Simulation summary

We ran r2SCAN+rVV10 on tetrakis(dimethylamido)hafnium adsorbed on a full inhibitor layer of isopropanol (bound by iPrOH + OH* → C3H7O* + H2O; 5.0 per nm²), less one molecule per cell, on amorphous HfO2 surface bearing 6.7 OH groups per nm² (1.19 nm² of surface per supercell) (remark: not checked against measurements; one patch of a glass that a learned potential made) and found that its non-dissociative adsorption energy (negative if bound) is -0.73 eV.
When methoxo(methyl)bis(methylcyclopentadienyl)hafnium adsorbed on bare C54 TiSi2(001) surface (1.57 nm² of surface per supercell) is calculated with transition-state theory on optB88-vdW//r2SCAN+rVV10 (remark: not checked against measurements; a lower, reacted state exists; the slab has a lower form), the Arrhenius E_a for molecular desorption at 250 °C is 1.73 eV, the log10 of the first-order rate constant for molecular desorption in s⁻¹ at 150 °C is 0.9, the log10 of the first-order rate constant for molecular desorption in s⁻¹ at 250 °C is 4.9, the log10 of the first-order rate constant for molecular desorption in s⁻¹ at 350 °C is 7.5 and the log10 of the first-order rate constant for molecular desorption in s⁻¹ at 450 °C is 9.4.
We ran r2SCAN+rVV10 on the reaction C4H10O3P* + H2O → BuPO3H2 + OH* at a full inhibitor layer of butylphosphonic acid (bound by BuPO3H2 + H* → PC4H10O3* + H2; 5.1 per nm²) on H-passivated Si(100)-2×1 with each dimer atom bonded to one H (1.18 nm² of surface per supercell) and found that its newly formed O-Si bond length in the product is 1.63 angstrom.
We ran optB88-vdW//r2SCAN+rVV10 on the reaction AlH3(NMe3) → AlH3* + NMe3* (AlH3(NMe3) = trihydrido(trimethylamine)aluminium) at a full inhibitor layer of aniline (bound by aniline → C6H6N* + ½ H2; 4.5 per nm²) on TiN (100), bare (1.78 nm² of surface per supercell) (remark: not checked against measurements; other bonds change too; the inhibitors move aside, over an unknown barrier) and found that its energy change of reaction from isolated reactants to adsorbed products is 0.54 eV.
We ran transition-state theory on optB88-vdW//r2SCAN+rVV10 on MoO2Cl2 adsorbed on a full inhibitor layer of octylphosphonic acid (bound by OctPO3H2 + OH* → PC8H18O3* + H2O; 4.1 per nm²) on amorphous SiO2 surface bearing 4.1 OH groups per nm² (1.45 nm² periodic slab, gas held at 10 Pa) (remark: not checked against measurements; one patch of a glass that a learned potential made; the slab has a lower form; with estimated vibrations) and found that its log10(θ) at adsorption-desorption equilibrium for the intact molecule, 400 °C, reactions ignored is -8.6.
When the reaction [C2H5O]* + HfCl4 → Cl* + [C2H5O]HfCl3 at a full inhibitor layer of ethanol (bound by EtOH + OH* → C2H5O* + H2O; 3.4 per nm²) on amorphous MoO3 with an OH density of 4.1 nm⁻², as a model of native Mo oxide (1.46 nm² of surface per supercell) is calculated with ωB97M-V//r2SCAN+rVV10 (remark: not checked against measurements; from a constrained structure, not a true saddle; its electronic state is in doubt; one patch of a glass that a learned potential made), the activation barrier relative to the adsorbed state is 0.87 eV.
We ran r2SCAN+rVV10 on WF6 adsorbed on a full inhibitor layer of acetylacetone (enol) (bound by Hacac → C5H7O2* + ½ H2; 2.7 per nm²), less one molecule per cell, on bare W(110) (1.48 nm² cell) and found that its minimum F(molecule)–W(surface) distance is 2.05 angstrom, its shortest W(molecule)–W(surface) distance is 2.71 angstrom, its elevation of the precursor's W above the highest non-hydrogen atom of the undisturbed layer is -0.8 angstrom and its net Bader charge of the adsorbed molecule is -1.82 e.
We ran rev-vdW-DF2//r2SCAN+rVV10 on the reaction Ni(dmap)2 → Ni(dmap)* + dmap* (Ni(dmap)2 = bis(1-dimethylamino-2-propoxo)nickel) on bare Ru(0001) (1.57 nm² cell) (remark: r2SCAN+rVV10 missed its lab check on barriers; the saddle may be that of another motion) and found that its saddle-point energy relative to the isolated reactants is -2.75 eV.